Computed values

| Compound | Symmetry | Method | Remark | Result |
|---|---|---|---|---|
| NaCa8SmTi10Si10O50(01-1) slab | P1 | r²SCAN | perhaps lowered by a distortion | E_surf 1.6 J m-2 |
| Mg31ZrC48 | Cm | r²SCAN | - | G 69 GPa; E-modulus 173 GPa |
| Li3CoMn2O6 | C2 | r²SCAN | - | bulk modulus B 128 GPa |
| Ba16WGe16Si15 | R3 | r²SCAN | - | enthalpy of formation -0.4 eV atom⁻¹ |